Computed values

transition state for gas-phase oxidative addition of H2O to RhH(CO)3 to give RhH2(OH)(CO)3, reaction path with spin multiplicity 1; ωB97X-D3(BJ); length of the breaking O–H bond: 1.49 Å; Mayer bond order of the breaking O–H bond: 0.29; r(Rh–O) for the bond being formed: 2.11 Å; Mayer bond order of the incipient Rh···O bond: 0.59; r(Rh–H) for the bond being formed: 1.59 Å; Mayer bond order of the incipient Rh···H bond: 0.64